Calculated properties

gas-phase OH⁺ formation via e⁻ + Mo(OH)3 → Mo(OH)2 + OH⁺ + 2e⁻; PBE0-D3(BJ)//ωB97X-D3(BJ) (remark: not checked against measurements); thermochemical threshold energy at 0 K: 17.31 eV
gas-phase dissociative ionization e⁻ + nPrNH2 → CH3CH2CHNH2 + H⁺ + 2 e⁻, parent molecule: propylamine; B2GP-PLYP-D3(BJ)//ωB97X-D3(BJ) (remark: this method's mean absolute error is over its lab check's limit); thermochemical threshold energy at 0 K: 17.35 eV
the gas-phase dissociative electron attachment e⁻ + ZnEt(OMe) → Zn(OMe) + C2H5⁻; CCSD(T)//ωB97X-D3(BJ) (remark: not checked against measurements); thermochemical threshold energy at 0 K: 3.31 eV
gas-phase electron-impact dissociative ionization InCl2I + e⁻ → Cl⁺ + InClI + 2e⁻; CCSD(T)//ωB97X-D3(BJ) (remark: not checked against measurements); thermochemical threshold energy at 0 K: 16.54 eV
gas-phase ion-pair formation e⁻ + SiMe2(iPr) → SiMe(iPr)⁺ + CH3⁻ + e⁻; ωB97M-V//ωB97X-D3(BJ) (remark: not checked against measurements); thermochemical threshold energy at 0 K: 10.06 eV
gas-phase ion-pair formation e⁻ + RhCp(CO)(py) → Rh(CO)(py)⁺ + Cp⁻ + e⁻, py: pyridine; B2GP-PLYP-D3(BJ)//ωB97X-D3(BJ) (remark: not checked against measurements; a ground state's spin is unsure); thermochemical threshold energy at 0 K: 8.14 eV
reaction WOBr3(g) + e⁻ → WBr3⁺(g) + O⁻(g) + e⁻; B2GP-PLYP-D3(BJ)//ωB97X-D3(BJ) (remark: not checked against measurements; a ground state's spin is unsure); thermochemical threshold energy at 0 K: 13.80 eV
gas-phase ion-pair formation e⁻ + Al(nPr)Cl2 → AlCl2⁻ + nPr⁺ (rearranged) + e⁻; B2GP-PLYP-D3(BJ)//ωB97X-D3(BJ) (remark: not checked against measurements); thermochemical threshold energy at 0 K: 8.25 eV
the gas-phase dissociative electron attachment e⁻ + ZrF4(C2H4) → ZrF4⁻ + C2H4; PBE0-D3(BJ)//ωB97X-D3(BJ) (remark: not checked against measurements); thermochemical threshold energy at 0 K: -0.25 eV
e + InCl2(NiPr2) → NiPr2 + InCl2+ + 2e (dissociative ionization, gas phase); PBE0-D3(BJ)//ωB97X-D3(BJ) (remark: not checked against measurements); thermochemical threshold energy at 0 K: 10.42 eV
the gas-phase ion-pair formation e⁻ + Mo(NtBu)2H2 → Mo(NtBu)2H⁺ + H⁻ + e⁻; B2GP-PLYP-D3(BJ)//ωB97X-D3(BJ) (remark: not checked against measurements); thermochemical threshold energy at 0 K: 8.81 eV
the gas-phase dissociative electron attachment e⁻ + IrOF4 → IrOF3 + F⁻; CCSD(T)//ωB97X-D3(BJ) (remark: not checked against measurements; some of this molecule's thresholds have a large triples correction); thermochemical threshold energy at 0 K: -0.92 eV
dissociative electron capture by gaseous SiH2BrI to give SiHBrI⁻ and atomic hydrogen; r²SCAN-D4//ωB97X-D3(BJ) (remark: not checked against measurements); thermochemical threshold energy at 0 K: 1.04 eV
gas-phase electron-impact dissociative ionization CoOBr2 + e⁻ → CoOBr⁺ (rearranged) + Br + 2e⁻; B2GP-PLYP-D3(BJ)//ωB97X-D3(BJ) (remark: not checked against measurements); thermochemical threshold energy at 0 K: 10.94 eV
the gas-phase ion-pair formation e⁻ + GeHMe2Cl → GeHMe2⁺ + Cl⁻ + e⁻; PBE0-D3(BJ)//ωB97X-D3(BJ) (remark: not checked against measurements); thermochemical threshold energy at 0 K: 7.56 eV
gas-phase dissociative ionization e⁻ + AlCl3(SMe2) → AlCl3 + Me2S⁺ + 2 e⁻; r²SCAN-D4//ωB97X-D3(BJ) (remark: not checked against measurements); thermochemical threshold energy at 0 K: 9.68 eV
dissociative electron capture by gaseous MoH2F3 to give MoH2F2⁻ and atomic fluorine; PBE0-D3(BJ)//ωB97X-D3(BJ) (remark: not checked against measurements; a ground state's spin is unsure); thermochemical threshold energy at 0 K: 2.93 eV
LuI(g) + e⁻ → Lu(g) + I⁻(g); PBE0-D3(BJ)//ωB97X-D3(BJ) (remark: not checked against measurements; an atom's spin-orbit lowering may be too small); thermochemical threshold energy at 0 K: 0.98 eV
gas-phase ion-pair formation e⁻ + SiMe(OMe) → Si(OMe)⁺ + CH3⁻ + e⁻; r²SCAN-D4//ωB97X-D3(BJ) (remark: not checked against measurements); thermochemical threshold energy at 0 K: 9.42 eV
gas-phase dissociative electron attachment e⁻ + AlCl(NHMe) → Al(NHMe) + Cl⁻; ωB97M-V//ωB97X-D3(BJ) (remark: not checked against measurements); thermochemical threshold energy at 0 K: -0.37 eV
gas-phase dissociative ionization e⁻ + AlBr3(OMe2) → AlBr3⁺ + Me2O + 2 e⁻; CCSD(T)//ωB97X-D3(BJ) (remark: not checked against measurements); thermochemical threshold energy at 0 K: 11.93 eV
gas-phase DI channel e⁻ + CH2I2 → 2e⁻ + CH2I⁺ + I; B2GP-PLYP-D3(BJ)//ωB97X-D3(BJ) (remark: this method's mean absolute error is over its lab check's limit); thermochemical threshold energy at 0 K: 10.42 eV
gas-phase dissociative ionization e⁻ + SiMe2(NiPr2) → SiMe2⁺ + NiPr2 + 2 e⁻; r²SCAN-D4//ωB97X-D3(BJ) (remark: not checked against measurements); thermochemical threshold energy at 0 K: 10.31 eV
gas-phase electron-impact dissociative ionization NbO2Br + e⁻ → Br⁺ + NbO2 + 2e⁻; r²SCAN-D4//ωB97X-D3(BJ) (remark: not checked against measurements); thermochemical threshold energy at 0 K: 15.93 eV
gas-phase DI channel e⁻ + CH2FCF3 → 2e⁻ + CF3CHF⁺ + H, parent molecule: 1,1,1,2-tetrafluoroethane; CCSD(T)//ωB97X-D3(BJ); thermochemical threshold energy at 0 K: 13.96 eV
reaction ReO2(g) + e⁻ → ReO⁺(g) + O⁻(g) + e⁻; r²SCAN-D4//ωB97X-D3(BJ) (remark: not checked against measurements; a ground state's spin is unsure); thermochemical threshold energy at 0 K: 14.02 eV
gas-phase dissociative ionization e⁻ + Et2S2 → CH3CH2SSCH2 + CH3⁺ + 2 e⁻, parent molecule: diethyl disulfide; CCSD(T)//ωB97X-D3(BJ) (remark: not checked against measurements); thermochemical threshold energy at 0 K: 13.37 eV
the gas-phase dissociative ionization e⁻ + MoCl2(PMe3) → MoCl(PMe3) + Cl⁺ + 2 e⁻; r²SCAN-D4//ωB97X-D3(BJ) (remark: not checked against measurements); thermochemical threshold energy at 0 K: 17.08 eV
the gas-phase dissociative ionization e⁻ + Au(PF3) → Au + PF3⁺ + 2 e⁻; r²SCAN-D4//ωB97X-D3(BJ) (remark: not checked against measurements); thermochemical threshold energy at 0 K: 12.17 eV
the gas-phase dissociative ionization e⁻ + GaCl2(NMe3) → GaCl2⁺ + NMe3 + 2 e⁻; PBE0-D3(BJ)//ωB97X-D3(BJ) (remark: not checked against measurements); thermochemical threshold energy at 0 K: 9.37 eV
gas-phase dissociative ionization e⁻ + InH(OtBu) → InH + OtBu⁺ (rearranged) + 2 e⁻; PBE0-D3(BJ)//ωB97X-D3(BJ) (remark: not checked against measurements); thermochemical threshold energy at 0 K: 7.78 eV
gas-phase dissociative ionization e⁻ + W(tBu)F5 → W(tBu)F4⁺ + F + 2 e⁻; PBE0-D3(BJ)//ωB97X-D3(BJ) (remark: not checked against measurements); thermochemical threshold energy at 0 K: 11.92 eV